First-principles data

[r2SCAN+rVV10] bare monoclinic-phase ZrO2 (-111) substrate, Cl atom (bonded to 2 Zr of the surface) of the adsorbed product of the step TiCl3* → TiCl2* + Cl* (earlier: TiCl4 dissociates at its bond to Cl), surface coverage 0.75 nm⁻² (remark: the product may have lower forms): shortest bond length Cl-Zr (to the surface) = 2.54 Å, longest bond length Cl-Zr (to the surface) = 3.13 Å, height above the adsorbate-free surface's top heavy atom = 0.9 Å